- Hg₈S₇Se (P3m1): SevenNet-l3i5 (machine-learned potential) bulk modulus 48 GPa
- gallium indium phosphide Ga₅InP₆ (P3m1): PET-MAD-S 1.6 (machine-learned potential) bulk modulus 75 GPa
- Sn₂GePb₅ (Pmm2): PET-OMAD-S (machine-learned potential) bulk modulus 34 GPa
- AlB2-type VB2 (P6/mmm): PET-MAD-S 1.6 (machine-learned potential) bulk modulus 242 GPa; vs experiment: bulk modulus 286 GPa
- InGaAsP (Pmm2): PET-OMat-S (machine-learned potential) bulk modulus 59 GPa
- PbGe3 (Cmcm): PET-OMat-S (machine-learned potential) bulk modulus 45 GPa
- omeiite (OsAs₂): r²SCAN bulk modulus 181 GPa
- hafnium arsenide HfAs (Fm3̄m): GGA-PBE bulk modulus 127 GPa
- LaLuAl2O6 (P-3m1): GGA-PBE bulk modulus 160 GPa
- PtIr₃GeSi₃ (Pm): MACE-MPA-0 (machine-learned potential) bulk modulus 202 GPa
- Ni-Hg-Sn compound Ni₂HgSn (P6̄m2): PET-OMat-S (machine-learned potential) bulk modulus 107 GPa
- indium gallium phosphide InGaP₂ (P4̄m2), at the lattice parameters of InGaAs₂: SevenNet-0 (machine-learned potential) bulk modulus 31 GPa
- Co2PtNi (Pmmm): PET-OMat-S (machine-learned potential) bulk modulus 179 GPa
- ZrTaCN (P4/mmm): GGA-PBEsol bulk modulus 302 GPa
- half-Heusler MgAuSn: GGA-PBEsol bulk modulus 75 GPa
- Al5GaAs6 (P31m): GGA-PBE bulk modulus 66 GPa